Computed values

Crystal, Space group, Theory, Result
Sc4SiTe2Se, "P2/m, No. 10", r²SCAN, states at Fermi level with spin-orbit coupling 0.47 per eV per atom
Ni2PtCu, "I4/mmm, No. 139", r2SCAN + spin-orbit coupling, magnetic anisotropy constant -7.40 MJ/m³; magnetic anisotropy energy -1.1 meV per magnetic atom; spin magnetisation 0.42 T